Calculated properties

Crystal, Space group, Case, Theory, Result
rhombohedral InMoS2, R-3m, spin-orbit: if heavy, "phonons alone in r2SCAN, at 300 K", "phonon-limited resistivity at 300 K in r2SCAN, with any correction for spin-orbit coupling 69.47 μΩ cm; mean free path of electrons at 300 K in r2SCAN, with any correction for spin-orbit coupling 3.4 nm"
trigonal N3YZr2, P-3m1, spin-orbit: if heavy, "phonons alone in r2SCAN, at 300 K", "phonon-limited resistivity at 300 K in r2SCAN, with any correction for spin-orbit coupling 18.88 μΩ cm; mean free path of electrons at 300 K in r2SCAN, with any correction for spin-orbit coupling 6.4 nm"
monoclinic PbSc3Te6, C2/m, spin-orbit: if heavy, "the Boltzmann equation for a metal (on r2SCAN's electron-phonon coupling, with PBEsol's spin-orbit correction)", "phonon-limited resistivity at 300 K in r2SCAN, with any correction for spin-orbit coupling 69.00 μΩ cm; phonon-limited resistivity at 300 K along the best direction in r2SCAN, with any correction for spin-orbit coupling 46.43 μΩ cm; ratio of the highest to the lowest resistivity by direction in r2SCAN, with any correction for spin-orbit coupling 31.54; mean free path of electrons at 300 K in r2SCAN, with any correction for spin-orbit coupling 8.0 nm; Drude lifetime of the electrons at 300 K in r2SCAN, with any correction for spin-orbit coupling 18.5 fs; resistivity at 300 K of a square wire 8 nm wide in r2SCAN, with any correction for spin-orbit coupling 75.1 μΩ cm"
tetragonal LiN4Ti4, I4/m, spin-orbit: if heavy, "phonons alone in r2SCAN, at 300 K", "phonon-limited resistivity at 300 K in r2SCAN, with any correction for spin-orbit coupling 21.28 μΩ cm; mean free path of electrons at 300 K in r2SCAN, with any correction for spin-orbit coupling 6.3 nm"
tetragonal Be3CuPd5, I4mm, spin-orbit: if heavy, "phonons alone in r2SCAN, at 300 K", "phonon-limited resistivity at 300 K in r2SCAN, with any correction for spin-orbit coupling 5.25 μΩ cm; mean free path of electrons at 300 K in r2SCAN, with any correction for spin-orbit coupling 23.8 nm"
rhombohedral O2Ti3, R-3c, spin-orbit: if heavy, "phonons alone in r2SCAN, at 300 K", "phonon-limited resistivity at 300 K in r2SCAN, with any correction for spin-orbit coupling 70.72 μΩ cm; mean free path of electrons at 300 K in r2SCAN, with any correction for spin-orbit coupling 5.8 nm"
YVB4, P6/mmm, spin-orbit: if heavy, "phonons alone in r2SCAN, at 300 K", "phonon-limited resistivity at 300 K in r2SCAN, with any correction for spin-orbit coupling 11.43 μΩ cm; mean free path of electrons at 300 K in r2SCAN, with any correction for spin-orbit coupling 16.6 nm"
rhombohedral H4MgZr, R-3m, spin-orbit: if heavy, "phonons alone in r2SCAN, at 300 K", "phonon-limited resistivity at 300 K in r2SCAN, with any correction for spin-orbit coupling 18.82 μΩ cm; mean free path of electrons at 300 K in r2SCAN, with any correction for spin-orbit coupling 14.8 nm"
Rh3Sn2Ge, P-6, spin-orbit: if heavy, "the Boltzmann equation for a metal (on r2SCAN's electron-phonon coupling, with PBEsol's spin-orbit correction)", "phonon-limited resistivity at 300 K in r2SCAN, with any correction for spin-orbit coupling 11.52 μΩ cm; phonon-limited resistivity at 300 K along the best direction in r2SCAN, with any correction for spin-orbit coupling 4.29 μΩ cm; ratio of the highest to the lowest resistivity by direction in r2SCAN, with any correction for spin-orbit coupling 17.09; mean free path of electrons at 300 K in r2SCAN, with any correction for spin-orbit coupling 13.0 nm; Drude lifetime of the electrons at 300 K 14.5 fs; resistivity at 300 K of a square wire 8 nm wide in r2SCAN, with any correction for spin-orbit coupling 6.6 μΩ cm"
TaPt2, Cmcm, spin-orbit: if heavy, "the Boltzmann equation for a metal (on r2SCAN's electron-phonon coupling, with PBEsol's spin-orbit correction)", "phonon-limited resistivity at 300 K in r2SCAN, with any correction for spin-orbit coupling 27.09 μΩ cm; phonon-limited resistivity at 300 K along the best direction in r2SCAN, with any correction for spin-orbit coupling 22.91 μΩ cm; ratio of the highest to the lowest resistivity by direction in r2SCAN, with any correction for spin-orbit coupling 1.60; mean free path of electrons at 300 K in r2SCAN, with any correction for spin-orbit coupling 7.1 nm; Drude lifetime of the electrons at 300 K 10.8 fs; resistivity at 300 K of a square wire 8 nm wide in r2SCAN, with any correction for spin-orbit coupling 43.1 μΩ cm"
hexagonal GaNi, P6/mmm, spin-orbit: if heavy, "phonons alone in r2SCAN, at 300 K", "phonon-limited resistivity at 300 K in r2SCAN, with any correction for spin-orbit coupling 7.04 μΩ cm; mean free path of electrons at 300 K in r2SCAN, with any correction for spin-orbit coupling 16.8 nm"
rhombohedral Li2N4Zr3, R-3m, spin-orbit: if heavy, "phonons alone in r2SCAN, at 300 K", "phonon-limited resistivity at 300 K in r2SCAN, with any correction for spin-orbit coupling 88.09 μΩ cm; mean free path of electrons at 300 K in r2SCAN, with any correction for spin-orbit coupling 2.0 nm"
monoclinic BiInLaSb, P21/m, spin-orbit: if heavy, "the Boltzmann equation for a metal (on r2SCAN's electron-phonon coupling, with PBEsol's spin-orbit correction)", "phonon-limited resistivity at 300 K in r2SCAN, with any correction for spin-orbit coupling 41.55 μΩ cm; phonon-limited resistivity at 300 K along the best direction 27.80 μΩ cm; ratio of the highest to the lowest resistivity by direction 10.77; mean free path of electrons at 300 K in r2SCAN, with any correction for spin-orbit coupling 8.3 nm; Drude lifetime of the electrons at 300 K in r2SCAN, with any correction for spin-orbit coupling 10.6 fs; resistivity at 300 K of a square wire 8 nm wide in r2SCAN, with any correction for spin-orbit coupling 61.3 μΩ cm"
orthorhombic Si3Zr2, Pmmn, spin-orbit: if heavy, "phonons alone in r2SCAN, at 300 K", "phonon-limited resistivity at 300 K in r2SCAN, with any correction for spin-orbit coupling 21.66 μΩ cm; mean free path of electrons at 300 K in r2SCAN, with any correction for spin-orbit coupling 10.1 nm"
tetragonal BaO6Ta4, P4/mmm, spin-orbit: if heavy, "the Boltzmann equation for a metal (on r2SCAN's electron-phonon coupling, with PBEsol's spin-orbit correction)", "phonon-limited resistivity at 300 K in r2SCAN, with any correction for spin-orbit coupling 27.81 μΩ cm; phonon-limited resistivity at 300 K along the best direction 27.09 μΩ cm; ratio of the highest to the lowest resistivity by direction 1.08; mean free path of electrons at 300 K in r2SCAN, with any correction for spin-orbit coupling 11.3 nm; Drude lifetime of the electrons at 300 K in r2SCAN, with any correction for spin-orbit coupling 19.4 fs; resistivity at 300 K of a square wire 8 nm wide in r2SCAN, with any correction for spin-orbit coupling 53.8 μΩ cm"
trigonal In5NaTe6, P-3m1, spin-orbit: if heavy, "the Boltzmann equation for a metal (on r2SCAN's electron-phonon coupling, with PBEsol's spin-orbit correction)", "phonon-limited resistivity at 300 K in r2SCAN, with any correction for spin-orbit coupling 48.79 μΩ cm; phonon-limited resistivity at 300 K along the best direction 34.17 μΩ cm; ratio of the highest to the lowest resistivity by direction 9.87; mean free path of electrons at 300 K in r2SCAN, with any correction for spin-orbit coupling 5.1 nm; Drude lifetime of the electrons at 300 K in r2SCAN, with any correction for spin-orbit coupling 5.9 fs; resistivity at 300 K of a square wire 8 nm wide in r2SCAN, with any correction for spin-orbit coupling 47.6 μΩ cm"
monoclinic B8Cr3Tc, Pm, spin-orbit: if heavy, "phonons alone in r2SCAN, at 300 K", "phonon-limited resistivity at 300 K in r2SCAN, with any correction for spin-orbit coupling 14.35 μΩ cm; mean free path of electrons at 300 K in r2SCAN, with any correction for spin-orbit coupling 9.0 nm"
CrB-type scandium monosilicide, -, spin-orbit: if heavy, "phonons alone in r2SCAN, at 300 K", "phonon-limited resistivity at 300 K in r2SCAN, with any correction for spin-orbit coupling 17.71 μΩ cm; mean free path of electrons at 300 K in r2SCAN, with any correction for spin-orbit coupling 9.3 nm"
tetragonal CSc2Zn, P4/nmm, spin-orbit: if heavy, "phonons alone in r2SCAN, at 300 K", "phonon-limited resistivity at 300 K in r2SCAN, with any correction for spin-orbit coupling 38.57 μΩ cm; mean free path of electrons at 300 K in r2SCAN, with any correction for spin-orbit coupling 8.9 nm"
orthorhombic Al4CaRh, Pmma, spin-orbit: if heavy, "phonons alone in r2SCAN, at 300 K", "phonon-limited resistivity at 300 K in r2SCAN, with any correction for spin-orbit coupling 17.73 μΩ cm; mean free path of electrons at 300 K in r2SCAN, with any correction for spin-orbit coupling 13.8 nm"
MoN, P-6m2, spin-orbit: if heavy, "phonons alone in r2SCAN, at 300 K", "phonon-limited resistivity at 300 K in r2SCAN, with any correction for spin-orbit coupling 23.28 μΩ cm; mean free path of electrons at 300 K in r2SCAN, with any correction for spin-orbit coupling 4.1 nm"
trigonal Ca2LaN2Na4, P-3m1, spin-orbit: if heavy, "phonons alone in r2SCAN, at 300 K", "phonon-limited resistivity at 300 K in r2SCAN, with any correction for spin-orbit coupling 7.18 μΩ cm; mean free path of electrons at 300 K in r2SCAN, with any correction for spin-orbit coupling 32.2 nm"
hexagonal CoGe (cobalt monogermanide), P-62m, spin-orbit: if heavy, "phonons alone in r2SCAN, at 300 K", "phonon-limited resistivity at 300 K in r2SCAN, with any correction for spin-orbit coupling 6.44 μΩ cm; mean free path of electrons at 300 K in r2SCAN, with any correction for spin-orbit coupling 18.3 nm"
B2 YRh, Pm-3m, spin-orbit: if heavy, "phonons alone in r2SCAN, at 300 K", "phonon-limited resistivity at 300 K in r2SCAN, with any correction for spin-orbit coupling 5.93 μΩ cm; mean free path of electrons at 300 K in r2SCAN, with any correction for spin-orbit coupling 27.1 nm"